Formula  Space group  Theory  Result
TaSn2S2Se4  P3m1  r2SCAN+rVV10  C33 33.71 GPa; C44 9.90 GPa; ν (Hill average) 0.243
WTi2VC4  R3m  PBEsol  C33 543.0 GPa; C44 230.6 GPa; ν (Hill average) 0.223; aggregate compressional wave velocity V_P 8.535 km/s; polycrystalline transverse sound velocity 5.097 km/s; θ_D from elastic constants 788.1 K
BaInO6I  P312  B3LYP  C33 92.49 GPa; C44 30.32 GPa; ν (Hill average) 0.307; aggregate compressional wave velocity V_P 4.913 km/s; polycrystalline transverse sound velocity 2.591 km/s; θ_D from elastic constants 338.0 K
Sr2ZnSe2F2  P-4m2  PBEsol  C33 76.38 GPa; C44 37.88 GPa; ν (Hill average) 0.264; aggregate compressional wave velocity V_P 4.461 km/s; polycrystalline transverse sound velocity 2.525 km/s; θ_D from elastic constants 306.9 K